{"formula": "AgCuZrTe3", "sg": "C2/m", "case": "(20-1) surface, ending in Te over Te and Zr, from the bulk band edges", "xc": "r²SCAN+rVV10", "electron affinity (EA) [eV]": 4.44}
{"formula": "titanium nitride", "case": "Cu–vacancy pair moving on the Ti sublattice", "xc": "r2SCAN meta-GGA", "Em (3D) [eV]": 2.92, "highest TS energy among impurity hops [eV]": 0.27}